Computed values

tetragonal VBAsO (P4/nmm, No. 129) | DFT-r2SCAN | lattice constant a: 3.566 Å | lattice constant c: 8.706 Å | density: 4.581 g/cm³ | mean distance to the nearest neighbour: 2.088 Å
monoclinic Sc<sub>4</sub>SbTe<sub>4</sub> (C2/m, No. 12) | DFT-r2SCAN | lattice constant a: 13.81 Å | lattice constant b: 4.140 Å | lattice constant c: 10.19 Å | density: 5.347 g/cm³ | mean distance to the nearest neighbour: 2.914 Å | β of the conventional cell: 120.1 °